{"formula": "Ag₄Hg₂SeSI₄", "sg": "No. 8", "xc": "HSE06 hybrid DFT", "theoretical bandgap [eV]": 2.28}
{"formula": "Be₆Mn₈Si₆O₂₄SeS", "sg": "No. 195", "xc": "LAK", "remark": "not the ground state", "theoretical bandgap [eV]": 2.87}
{"formula": "Sc₃RuGa₂Al₃", "sg": "No. 189", "xc": "HSEsol", "theoretical bandgap [eV]": 0.00}
{"formula": "Hf₄VS₈Se₂", "sg": "No. 8", "case": "2D sheet, 2 layers", "xc": "HISS", "theoretical bandgap [eV]": 1.27}
{"formula": "CsCuF3", "sg": "I4/mcm", "case": "(100) surface, 9.7 Å film", "xc": "HSE06 hybrid DFT", "theoretical bandgap [eV]": 0.00}
{"formula": "Cr₈Ru₅", "case": "(10-11)-cut slab, about 8 Å thick, with Ta for the outermost Cr", "xc": "HISS", "theoretical bandgap [eV]": 0.00}
{"formula": "Sc₃Te₄", "sg": "No. 12", "xc": "HSE06 hybrid DFT", "theoretical bandgap [eV]": 0.00}
{"formula": "(001) Ca₂Ir₂GaAl surface", "sg": "No. 15", "case": "8.3 Å film", "xc": "BLYP", "theoretical bandgap [eV]": 0.00}